Computed values

## the reaction Al(acac)Cl2* → Al(acac)Cl* + Cl* on Al/Sc-terminated Al3Sc(111), acac: acetylacetonate
rev-vdW-DF2 results
stretched Al-Cl bond length in the TS geometry (bond breaking): 3.07 Å
ν_imag of the transition state (magnitude, slab frozen): 53 cm⁻¹
net adsorbate charge at the transition state from Bader analysis: -2.96 e
zero-point energy contribution to the forward activation barrier: -0.02 eV

## AlClI(a) → AlI(a) + Cl(a) on IrAl(110)-Al/Ir
rev-vdW-DF2 results
stretched Al-Cl bond length in the TS geometry (bond breaking): 3.17 Å
ν_imag of the transition state (magnitude, slab frozen): 29 cm⁻¹
net adsorbate charge at the transition state from Bader analysis: 0.48 e
zero-point energy contribution to the forward activation barrier: -0.01 eV

## reaction Al(iPr-amd)Cl* → Al(iPr-amd)* + Cl* on Al/Ni-terminated NiAl(110), iPr-amd: N,N'-diisopropylacetamidinate
rev-vdW-DF2 results
stretched Al-Cl bond length in the TS geometry (bond breaking): 4.23 Å
ν_imag of the transition state (magnitude, slab frozen): 10 cm⁻¹
net adsorbate charge at the transition state from Bader analysis: 0.19 e
zero-point energy contribution to the forward activation barrier: -0.01 eV

## the reaction Al(CH3CH(CH2)CH3)Cl2* → Al(CH3CH(CH2)CH3)Cl* + Cl* on Al-terminated Al3Ta(110)
rev-vdW-DF2 results
stretched Al-Cl bond length in the TS geometry (bond breaking): 4.25 Å
ν_imag of the transition state (magnitude, slab frozen): 25 cm⁻¹
net adsorbate charge at the transition state from Bader analysis: -1.16 e
zero-point energy contribution to the forward activation barrier: -0.02 eV

## the reaction AlCl* → Al* + Cl* on Rh(211)
rev-vdW-DF2 results
stretched Al-Cl bond length in the TS geometry (bond breaking): 2.67 Å
ν_imag of the transition state (magnitude, slab frozen): 116 cm⁻¹
net adsorbate charge at the transition state from Bader analysis: 0.99 e
zero-point energy contribution to the forward activation barrier: -0.01 eV

## the reaction AlCpCl2* → AlCpCl* + Cl* on Al-terminated Al3Ti(110)
rev-vdW-DF2 results
stretched Al-Cl bond length in the TS geometry (bond breaking): 3.21 Å
ν_imag of the transition state (magnitude, slab frozen): 54 cm⁻¹
net adsorbate charge at the transition state from Bader analysis: -1.51 e
zero-point energy contribution to the forward activation barrier: -0.01 eV

## bond scission of adsorbed Al(CH3)Cl that gives Al(CH3)* and Cl* on molybdenum (111)
rev-vdW-DF2 results
stretched Al-Cl bond length in the TS geometry (bond breaking): 3.86 Å
ν_imag of the transition state (magnitude, slab frozen): 57 cm⁻¹
net adsorbate charge at the transition state from Bader analysis: -0.29 e
zero-point energy contribution to the forward activation barrier: -0.02 eV

## the reaction AlCl2* → AlCl* + Cl* on Ir(111)
rev-vdW-DF2 results
stretched Al-Cl bond length in the TS geometry (bond breaking): 3.51 Å
ν_imag of the transition state (magnitude, slab frozen): 24 cm⁻¹
net adsorbate charge at the transition state from Bader analysis: 0.89 e
zero-point energy contribution to the forward activation barrier: -0.01 eV

## AlHCl2(a) → AlHCl(a) + Cl(a) on CoAl(110)-Al/Co
rev-vdW-DF2 results
stretched Al-Cl bond length in the TS geometry (bond breaking): 2.55 Å
ν_imag of the transition state (magnitude, slab frozen): 78 cm⁻¹
net adsorbate charge at the transition state from Bader analysis: -0.04 e
zero-point energy contribution to the forward activation barrier: -0.01 eV

## Al–Cl scission on Al/Rh-terminated RhAl(110) (*Al(CH3CH(CH2)CH3)Cl → *Al(CH3CH(CH2)CH3) + *Cl)
rev-vdW-DF2 results
stretched Al-Cl bond length in the TS geometry (bond breaking): 2.69 Å
ν_imag of the transition state (magnitude, slab frozen): 61 cm⁻¹
net adsorbate charge at the transition state from Bader analysis: 0.36 e
zero-point energy contribution to the forward activation barrier: 0.00 eV

## dissociation of adsorbed Al(C2H5)Cl into Al(C2H5)* and Cl* on Al-terminated RuAl(100)
rev-vdW-DF2 results
stretched Al-Cl bond length in the TS geometry (bond breaking): 3.86 Å
ν_imag of the transition state (magnitude, slab frozen): 8 cm⁻¹
net adsorbate charge at the transition state from Bader analysis: 0.07 e
zero-point energy contribution to the forward activation barrier: -0.01 eV

## elementary step *AlCl → *Al + *Cl on Co(0001)
rev-vdW-DF2 results
stretched Al-Cl bond length in the TS geometry (bond breaking): 2.39 Å
ν_imag of the transition state (magnitude, slab frozen): 27 cm⁻¹
net adsorbate charge at the transition state from Bader analysis: 0.42 e
zero-point energy contribution to the forward activation barrier: -0.02 eV

## bond scission of adsorbed Al(CH3)Cl that gives Al(CH3)* and Cl* on tungsten (110)
rev-vdW-DF2 results
stretched Al-Cl bond length in the TS geometry (bond breaking): 3.41 Å
ν_imag of the transition state (magnitude, slab frozen): 47 cm⁻¹
net adsorbate charge at the transition state from Bader analysis: 0.07 e
zero-point energy contribution to the forward activation barrier: -0.01 eV

## bond scission of adsorbed AlHCl2 that gives AlHCl* and Cl* on copper (111)
rev-vdW-DF2 results
stretched Al-Cl bond length in the TS geometry (bond breaking): 3.35 Å
ν_imag of the transition state (magnitude, slab frozen): 44 cm⁻¹
net adsorbate charge at the transition state from Bader analysis: 0.05 e
zero-point energy contribution to the forward activation barrier: -0.02 eV

## *Al(C2H5)Cl2 → *Al(C2H5)Cl + *Cl on theta-CuAl2(001) (Al-terminated)
rev-vdW-DF2 results
stretched Al-Cl bond length in the TS geometry (bond breaking): 3.22 Å
ν_imag of the transition state (magnitude, slab frozen): 71 cm⁻¹
net adsorbate charge at the transition state from Bader analysis: -1.34 e
zero-point energy contribution to the forward activation barrier: -0.02 eV